Simulation summary

Calculations on cubic ordered Ta0.5Nb0.5W (space group F-43m) with PW91 yield an average volume per atom of 16.9 Å³/atom.